Computed values

* Li3BiO4 (No. 217): DFT-HSE06 enthalpy of formation -1.50 eV per atom
* SrPbAl2O6 (Fm-3m): rSCAN volume 10.7 Å³/atom
* FeGe (No. 221): DFT-r2SCAN (remark: doubtful) DOS within ~0.4 eV of E_F 0.437 states/eV per atom, VRH Poisson's ratio 0.390, v_L (polycrystal) 5.488 km s⁻¹
* Ir5Co3 (Cmmm): PBEsol+DMFT highest long-lived on-site d-electron moment in the paramagnetic (PM) phase 0.695 μB, instantaneous d-shell moment (maximum over sites) 1.620 μB